Simulation summary

1. Hf2InN in No. 160: HSE12s+SOC (remark: doubtful: it includes the strain energy of another functional's geometry) energy relative to the P63/mmc phase 17.60 meV per atom
2. TaTiSiC3 in P3m1: MACE-MPA-0 (machine-learned potential) (remark: without LO-TO splitting) highest phonon wavenumber at q = 0 (without LO–TO splitting) 664 cm⁻¹
3. Na2PH in No. 107: PBEsol computed VBM–CBM gap 1.3 eV
4. Ba2Mg2As2O in P63/mmc: r2SCAN (remark: without LO-TO splitting) highest phonon wavenumber at q = 0 (without LO–TO splitting) 577 cm⁻¹